With PET-OMat-S (machine-learned potential), we obtain for monoclinic Cu₂ZnGeSe₃Te (Cm, #8) a cell volume per atom of 23.8 Å³ per atom.